Calculated properties

Crystal & Symmetry & Case & Theory & Calculated energy gap [eV] & expt. \\
\hline
Rb$_2$SCl$_4$IBr & I4mm, no. 107 & - & PBEsol & 1.33 & - \\
Zn$_2$SnCdTe$_4$ & I$\bar{4}$, no. 82 & [001] axis strained uniaxially by +1.5% & vdW-DF2 & 0.37 & - \\
HfZrNiGa3 & R3m & - & PBEsol & 0.00 & - \\
wurtzite ZnSe & P6$_3$mc, no. 186 & - & HSE06 & 2.47 & band gap 2.8 eV (wurtzite) \\